Calculated properties

- tetragonal zirconium silicide Zr3Si2 (P4/mbm): r2SCAN, from the Fermi surface ⟨ħω_p⟩ 3.54 eV
- orthorhombic intermetallic MgPd2 (Cmcm): r2SCAN+rVV10, from the Fermi surface ⟨ħω_p⟩ 5.05 eV
- orthorhombic molybdenum nickel boride: r2SCAN, from the Fermi surface ⟨ħω_p⟩ 3.33 eV
- Ti4N (Cmmm): r2SCAN, from the Fermi surface ⟨ħω_p⟩ 2.72 eV